First-principles data

crystal & symmetry & system & theory & remark & result \\
\hline
protolytic ligand substitution of WBr5(g) with (CH3)3CNH2(g) that produces W((CH3)3CNH)Br4(g) and releases HBr(g) & - & - & PW6B95-D3(BJ)//ωB97X-D3(BJ) & the same calculation in ωB97M-V missed its lab check on activation energies; strong spin-orbit coupling is left out & activation enthalpy at 298 K (from separated reactants, doublet path) 20.1 kJ/mol \\
single antimony atom in place of Si in the top plane of the Si/Ti-terminated C54 TiSi2 (131) surface & - & axis convention a < b < c & rev-vdW-DF2 & this method missed its lab check on pure metals & substitution energy (Sb taken from gaseous SbH3 minus 3/2 H2, Si returned to solid Si) -1.91 eV; segregation energy (from the like site 4.6 Å deep, negative if this site is favored) -1.51 eV \\
bare TiN(100) slab & - & one impact of a neutral 25 eV Ar atom, normal incidence (polar angle 0°), impact parameter 0.1 Å to the highest atom (N), 0.10 Å to top N and 0.10 Å to Ti 2.2 Å below the top, slab temperature 0 K, depths below the host's topmost atom, negative above & r2SCAN molecular dynamics & one trajectory, not a mean & kinetic energy of the slab (at 1.2 fs) 0.00 eV; kinetic energy of the slab (at 7.1 fs) 0.00 eV; kinetic energy of the slab (at 13.1 fs) 0.03 eV; kinetic energy of the slab (at 19.4 fs) 1.06 eV; kinetic energy of the slab (at 23.9 fs) 4.50 eV; kinetic energy of the slab (at 28.5 fs) 5.59 eV \\
adsorbed CH3 on Si-terminated NbSi2(10-12) carrying 16.3 pre-adsorbed F per nm² & - & supercell area of 1.53 nm² & rev-vdW-DF2 & the surface itself rearranges; the layer rearranges into a higher form than its reference, and a lower one may exist; the layer has a lower arrangement that the search missed; may include a further rebuilding of the surface & shortest bond from adsorbate C to surface Si 1.88 Å; C-H bond length within the adsorbate 1.10 Å \\
amorphous HfO2 film on amorphous In2O3 & - & O atom (bonded to 1 Hf at 2.09 Å and 3 In at 2.22 to 2.39 Å; 2.3 Å from the defect's centre; 2.1 Å into the amorphous In2O3 from the interface) at an O vacancy (charge +2; 2.6 Å into the amorphous In2O3 from the interface) in a stack & HSE06 ΔSCF & atoms' shifts narrowly missed their lab check; one small model of the interface; includes a wider rearrangement of the stack & core-level O 1s binding-energy shift (relative to the mean line inside the amorphous In2O3 without the defect) 0.53 eV \\
amorphous In-Ga-Zn oxide (In:Ga:Zn = 1:3:2) & - & O atom (bonded to 1 Ga and 3 Zn; 2.88 Å from the defect) at interstitial H (charge -1; as H on metal; nearest metals Zn at 1.6 Å, Ga at 1.9 Å, Ga at 2.7 Å, Zn at 2.7 Å and Zn at 3.6 Å) & r²SCAN & such values missed their lab check; a learned potential made the glass; usually not the lowest form at this charge & quadrupole coupling C_Q of ¹⁷O 3.37 MHz; field-gradient asymmetry η 0.77 \\
the reaction Rh(cod)(Cp)* → Rh(cyclo[CH2CH2CHCHCH2CHCHCH])(Cp)* + H* on Rh(211) precovered with 7.9 O per nm² & - & 1.78 nm² cell, cod: 1,5-cyclooctadiene & harmonic transition-state theory on optB88-vdW//rev-vdW-DF2 & the same calculation in rev-vdW-DF2 missed its lab check on clean surfaces' barriers; the surface itself rearranges; the layer rearranges into a higher form than its reference, and a lower one may exist; an adsorbate's ring lies on the surface, and has nearly left its metal; the barrier may be too high, as the path starts above the reactants' lowest state; may be too fast, as any rise to the separated fragments isn't counted & log10 of the forward rate constant in s⁻¹ (200 °C) 2.7; log10 of the forward rate constant in s⁻¹ (300 °C) 4.5; log10 of the forward rate constant in s⁻¹ (400 °C) 5.7 \\
amorphous In-Ga-Zn oxide (In:Ga:Zn = 1:3:6) & - & Zn atom (bonded to 4 O; 2.37 Å from the defect) at interstitial H (charge +1; as a hydroxyl; nearest metals Zn at 2.3 Å, Zn at 2.4 Å, Ga at 2.5 Å, Zn at 2.6 Å and Ga at 2.7 Å) & LAK on r2SCAN geometries & such values missed their lab check; a learned potential made the glass & quadrupole coupling C_Q of ⁶⁷Zn -17.2 MHz \\
adsorbate-free β-Ga2O3(010) & - & surface Ga atom (bonded to 3 O, and to N of the adsorbate; 0.1 Å above the adsorbate-free surface's top heavy atom) beside reacted SiH(NMe2)3 (split into C4H12N2Si (on Ga and O), H (on Ga) and C2H6N (on Ga)), θ = 0.73 nm⁻² & HSE06 ΔSCF on r2SCAN+rVV10 geometries & its lab check passed, but had no case like this; the surface is metastable, as it has a lower form; its calibration, in a metal, may not carry over; other products may be lower & core-level Ga 2p3/2 binding energy (from the vacuum level of the adsorbate-free surface, calibrated to one measured line) 1122.78 eV \\
elementary step H2O* + F* ⟶ HF* + OH* on F-precovered Ir(211) at 12.8 F per nm² & - & supercell area of 1.09 nm² & harmonic transition-state theory on rev-vdW-DF2 & this method missed its lab check on clean surfaces' barriers; the layer rearranges into a higher form than its reference, and a lower one may exist; an adsorbed state may be short-lived & log10 of the backward rate constant in s⁻¹ (300 °C, per site at unit coverages) 13.1 \\
ferroelectric orthorhombic hafnium(IV) oxide & - & complex of lanthanum at the hafnium position and zirconium at the hafnium position, charge 0, spin 1/2, about C1 symmetry, nucleus: Zr with 7 O at 1.98 to 2.31 Å, part of the defect, 3.69 Å from the atom with the most spin & r2SCAN on HSE06 geometries & a lower, rearranged state exists; the electron may be partly the host's own; the isotropic part lacks core polarization; in a test radical the isotropic part was over 25% off the all-electron value & axial ⁹¹Zr hyperfine coupling b (A∥ = a + 2b) -0.07 MHz \\
monoclinic zirconium(IV) oxide & - & ruthenium at the zirconium position, charge -3, spin 1/2, about C1 symmetry, nucleus: Zr with 7 O at 1.98 to 2.30 Å, 3.65 Å from the atom with the most spin & HSE & hardly checked against measurements for such a metal; this charge is never the stable one; the isotropic part is numerically unsure by about 3 MHz; the isotropic part lacks core polarization & principal ⁹¹Zr hyperfine value (smallest in size) 1.63 MHz; principal ⁹¹Zr hyperfine value (middle in size) 2.56 MHz; principal ⁹¹Zr hyperfine value (largest in size) 3.30 MHz \\
formation of PtH(CH2CHCH2)2(GeH3) from Pt(CH2CHCH2)2 and GeH4 by gas-phase oxidative addition & - & - & transition-state theory with Eckart tunneling on ωB97M-V//ωB97X-D3(BJ) & this method missed its lab check on rates; may be far slower at low pressure & log10 of the reaction probability per collision (100 °C, high-pressure limit) -8.5; log10 of the reaction probability per collision (200 °C, high-pressure limit) -7.5; log10 of the reaction probability per collision (300 °C, high-pressure limit) -6.8; log10 of the reaction probability per collision (400 °C, high-pressure limit) -6.3 \\
dissociation of adsorbed Si2Cl6 into 2 SiCl3* on Co/Si-terminated CoSi(100) precovered with 3.4 CO nm⁻² & - & supercell area of 1.17 nm² & r2SCAN+rVV10//rev-vdW-DF2 & the same calculation in rev-vdW-DF2 missed its lab check on clean surfaces' barriers; only an estimate, as no saddle converged; the slab's lower magnetic state isn't used & activation barrier from the adsorbed reactant 0.92 eV; energy of the transition state less that on the clean surface, both relative to the gas 1.26 eV \\
free-standing HfO2 slab (parent phase: monoclinic P21/c, orientation: (-111), cation layers: 6) & - & clean surfaces, 1 Ca substituting for Hf and 1 O vacancy per 44 Å² cell, dopants in the subsurface (second) cation layer & r2SCAN on r2SCAN+rVV10 geometries & not checked against measurements; includes a move of the O vacancy to the surface & solution energy (taking up rock-salt CaO and giving off monoclinic HfO2) 0.656 eV per Ca; change on doping in the vacuum-level step (face near the dopants minus far face) -0.74 eV \\
adsorbed NiI on Al-terminated NiAl(100) & - & - & r2SCAN+rVV10//rev-vdW-DF2 & the same calculation in rev-vdW-DF2 missed its lab check & formation energy (against Ni(s), HI(g) and H2(g)) -2.53 eV \\
B substituting for Si at the coincidence interface of tetragonal MoSi2(110) with N-terminated wurtzite AlN(000-1) & - & lowest-energy site, one solute atom per 0.71 nm², 4:9 surface unit cell match, twist angle 0.1°, AlN strain -2.8% and -3.1% & r²SCAN & an idealized interface, with no sites tried inside the AlN & shortest B-N distance from the solute 1.43 Å; Bader charge of the B solute 0.58 e; Voronoi volume of the B solute 13.6 Å³ \\
Rh-for-Si substitution at one site 0.6 Å below the Si-terminated hexagonal MoSi2(10-11) surface & - & - & rev-vdW-DF2 & this method missed its lab check on pure metals & substitution energy (Rh taken from solid Rh, Si returned to solid Si) 0.70 eV; segregation energy (from the like site 4.5 Å deep, negative if this site is favored) -0.69 eV \\
cubic yttrium sesquioxide & Ia-3, No. 206 & complex of silicon at the yttrium position and hydrogen at an interstitial site, charge +1, spin 1/2, on the Y site with 6 O at a mean 2.28 Å, about C1 symmetry, nucleus: Y with 6 O at 2.22 to 2.34 Å, 3.57 Å from the atom with the most spin & DD-PBE0 on HSE06 geometries & this charge is never the stable one; the isotropic part lacks core polarization & isotropic ⁸⁹Y hyperfine coupling a -7.79 MHz; axial ⁸⁹Y hyperfine coupling b (A∥ = a + 2b) -0.63 MHz \\
polar orthorhombic (Pca21) Hf0.5Zr0.5O2 with Sr on 6.25% of the cation sites and compensating vacancies on 3.12% of the O sites & - & (111) film at +2% biaxial strain, one quasi-random Hf15Zr15Sr2O62 cell, uniform polarization reversal with oxygen crossing the cation planes, through Pbcm & r²SCAN & the same calculation in r2SCAN+rVV10 missed its lab check; real films switch at far lower fields & intrinsic coercive field from the path's steepest slope (forward) 16.7 MV/cm; intrinsic coercive field from the path's steepest slope (backward) 17.7 MV/cm \\
a-In–Ga–Zn–O with cation ratio In:Ga:Zn = 1:1:4 & - & O atom (bonded to 1 Ga and 2 Zn at 1.85 to 1.99 Å), defect-free, melt-quenched sample 6 & HSE06 on r2SCAN geometries & such values missed their lab check; a learned potential made the glass; the sign means little, as η is near 1 & quadrupole coupling C_Q of ¹⁷O 3.52 MHz \\
uncovered (111) face of copper & - & Si atom (in H3OSi; bonded to 2 H and O, and to 3 Cu of the surface) of reacted SiH3(OH) (split into H3OSi (on Cu) and H (on Cu)), θ = 1.14 nm⁻² & r2SCAN+rVV10 & other products may be lower & shortest bond length Si-H 1.48 Å; longest bond length Si-H 1.61 Å; bond length Si-O 1.65 Å; shortest bond length Si-Cu (to the surface) 2.38 Å; longest bond length Si-Cu (to the surface) 2.47 Å; height above the adsorbate-free surface's top heavy atom 2.0 Å \\
interstitial-type H defect near the boundary of non-crystalline La2O3 on non-crystalline HfO2 & - & distance to interface 2 = 6.3 Å, in a-La2O3, CN(O) = 1 at q = +1, CN(La) = 4 at q = -1 & HSE & one site in one model; a metastable level; the H stays a proton, with its electrons on the stack's own atoms; its depth differs with its charge; this method missed its lab check; includes rebonding & vertical level above valence band of amorphous La2O3 (charge -1 to 0) -0.16 eV; relaxation energy after the vertical transition (charge -1 to 0) 2.40 eV; mass-weighted displacement ΔQ between the charge states (0/-1) 16.9 amu^½ Å \\
H-covered Si(110) with one adatom bound to each topmost Si & - & etch step (*Si)(*SiH)2Si(CH3) + HCl(g) → (*Si)(*SiH)SiCl(CH3) + *SiH2 (HCl breaking the Si-Si chain bond), cell area 1.25 nm² & r2SCAN+rVV10 & its k-points omit Γ, so the gap may be too wide & calculated gap of the thin slab with its surface states (before the step) 2.07 eV; calculated gap of the thin slab with its surface states (at the transition state) 1.96 eV; calculated gap of the thin slab with its surface states (with the products adsorbed) 1.84 eV \\
In-Zn-O in the amorphous phase (In:Zn at. ratio 5:1) & - & In atom (bonded to 6 O; 3.99 Å from the defect) at an O vacancy (charge +2; the missing O was bonded to 3 In and 1 Zn; nearest metals Zn at 2.1 Å, In at 2.4 Å, In at 2.5 Å, In at 2.6 Å and In at 3.1 Å) & LAK on r2SCAN geometries & such values missed their lab check, which had only other elements; a learned potential made the glass & quadrupole coupling C_Q of ¹¹⁵In 230 MHz \\
SiO2(101) (α-cristobalite, 4.9 single silanols/nm²) & - & band of the Si-O stretch of OH bonded to Ga and Si (one mode per cell) at the reacting site after the step O-SiMe3* + GaMe3 → O-GaMe2* + SiMe4 (earlier: SiMe3(NMe2) binds at O-H and loses NMe2 as HNMe2), 1.6 nm² surface cell & r2SCAN+rVV10 & such values missed their lab check in r2SCAN+rVV10; the product may have lower forms & harmonic wavenumber 861 cm-1; harmonic wavenumber with D in place of H 861 cm-1 \\
corundum (aluminum(III) oxide) & - & tantalum at an interstitial site, spin-polarized, total moment 2 μB at charge state -1 and 1 μB at charge state -2, not the lowest-energy structure but a metastable one at charge state -2 & r²SCAN & one charge is never the lowest (negative U); the spin is unsure; this method missed its lab check & transition level above valence band (-1/-2) 6.33 eV; transition level below conduction band (-1/-2) 0.82 eV \\
In-Ga-O in the amorphous phase (In:Ga at. ratio 1:2) & - & O atom (bonded to 3 In and 1 Ga; 3.28 Å from the defect) at interstitial H (charge +1; as a hydroxyl; nearest metals Ga at 2.3 Å, In at 2.6 Å, In at 2.6 Å, Ga at 2.7 Å and Ga at 2.7 Å) & r²SCAN & not checked against measurements; a learned potential made the glass; without the cell's charged background, about 0.2 eV higher per unit of positive charge; with the core hole its sign may differ & initial-state O 1s binding-energy shift (relative to its element's mean in the defect-free film) -0.06 eV; initial-state O 1s binding-energy shift (relative to the same atom without the defect) 0.10 eV \\
Be/Zr co-doped zinc-blende GaN (16.7% Be and 16.7% Zr, as fractions of cation sites) & - & fully relaxed, single Ga32Be8Zr8N48 SQS & LDA & not checked against measurements; sensitive to the k-mesh or electronic state & energy relative to the wurtzite phase 23.1 meV per formula unit \\
zincite (zinc monoxide) & - & tellurium at the oxygen position, total spin moment of 0 μB in the +6 charge state and 1 μB in the +5 charge state & HISS & the same atoms are lower as another defect; it has rearranged away from the named sites; one charge is never the lowest (negative U); an unsure charge correction; this method missed its lab check & transition level above valence band (+6/+5) 1.78 eV; transition level below conduction band (+6/+5) 1.68 eV \\
In-Ga-O in the amorphous phase (In:Ga at. ratio 1:1) & - & O atom (bonded to 2 In and 1 Ga; 3.04 Å from the defect) at an O vacancy holding one H (charge +1; as H on metal; the missing O was bonded to 1 In and 2 Ga; nearest metals Ga at 1.6 Å, In at 2.1 Å, Ga at 2.1 Å, In at 3.5 Å and Ga at 3.7 Å) & r²SCAN & not checked against measurements; a learned potential made the glass; without the cell's charged background, about 0.2 eV higher per unit of positive charge; with the core hole its sign may differ & initial-state O 1s binding-energy shift (relative to its element's mean in the defect-free film) 0.26 eV; initial-state O 1s binding-energy shift (relative to the same atom without the defect) 0.19 eV \\
the aqueous cleavage of the In-N bond of InF2(H2O)-NHIn(OH)2(H2O) (a cluster model of InN) by HCl & - & 3 further explicit waters, etchant at 1 mol/L, its parts already together, a path on which the metal first binds the new group & ωB97M-V/SMD//B3LYP-D4 & this method missed its lab check; includes the metal's uptake of water; the metal may hold too few waters; forms with a further bridge, which can be much lower, were left out & electronic energy of the reactant complex relative to the separated reactants -178.1 kJ/mol; electronic energy of the first transition state relative to the separated reactants (In-Cl forms) -155.8 kJ/mol; electronic energy of the intermediate relative to the separated reactants (with the bond whole and a new group other than water on the metal) -196.0 kJ/mol; electronic energy of the second transition state relative to the separated reactants (In-N breaks and H transfer) -123.9 kJ/mol; electronic energy of the product complex relative to the separated reactants -191.9 kJ/mol \\